A surface Al atom (bonded to 3 O and 2 Cl; 1.9 Å below the adsorbate-free surface's top heavy atom) beside the adsorbed product of the step O-H* + Zr(NMe2)4 → O-Zr(NMe2)3* + HNMe2 on chlorinated α-Al2O3(0001), with 5.1 terminal Cl and 5.1 bridging OH per nm² (coverage 0.73 per nm²) was studied in r2SCAN+rVV10 (remark: the product may have lower forms), where its shortest bond length Al-O equals 1.77 Å, its longest bond length Al-O equals 2.03 Å, its shortest bond length Al-Cl equals 2.26 Å and its longest bond length Al-Cl equals 2.31 Å.